Calculations on SbAsSe₃ (R3m) with r²SCAN+rVV10 yield a bulk modulus of 38 GPa.
Calculations on CoKO₂ (I4̄2d) with r²SCAN+U+rVV10 yield a bulk modulus of 66 GPa.
With r²SCAN, we obtain for Zr₇Ca₂O₁₆ (C2/m) a bulk modulus of 142 GPa.
Calculations on Mg₂GeSe₄ (I4̄2m) with r²SCAN+rVV10 yield a bulk modulus of 32 GPa.
Calculations on Fe₄Ti₃SiTe₂ (P3m1) with r²SCAN+rVV10 yield a bulk modulus of 183 GPa.
With r²SCAN, we obtain for ZrScTe₃ (Imm2) a bulk modulus of 44 GPa.
Calculations on Mg₂Ge₃O₈ (P6₃mc) with r²SCAN yield a bulk modulus of 163 GPa.
Calculations on SnTaS2 (P63/mmc) with r²SCAN yield a bulk modulus of 80 GPa.
With r²SCAN, we obtain for V₄CaO₁₁ (C2/m) a bulk modulus of 61 GPa.
With r²SCAN, we obtain for BeNi₂ (Pnma) a bulk modulus of 204 GPa.
Calculations on Mn₂Pa (I4/mmm) with r²SCAN yield a bulk modulus of 79 GPa.
Calculations on CuPd₂Li₃H₉ (P4/mmm) with r²SCAN yield a bulk modulus of 87 GPa.
With r²SCAN+U, we obtain for Ti₄GeV₂O₁₅ (C2/c) a bulk modulus of 186 GPa.
Calculations on NiHgAsO₄ (P1̄) with r²SCAN+U yield a bulk modulus of 49 GPa.
Calculations on GaBe₂Ta₃C (F4̄3m) with r²SCAN yield a bulk modulus of 201 GPa.
Calculations on PtPdTe₂ (P3̄m1) with r²SCAN yield a bulk modulus of 113 GPa.